crystal  system  functional  remark  mixing energy relative to isostructural Ga2TeSe and Ga2TeS sheets [meV atom⁻¹]
Ga6S2SeTe3  two-dimensional (2D) nanosheet  PET-OMAD-S (machine-learned potential)  doubtful: the cell and its end members may not have kept one structure  -1.777
Ga6SSe2Te3  two-dimensional (2D) nanosheet  PBEsol  doubtful: the cell and its end members may not have kept one structure  -1.647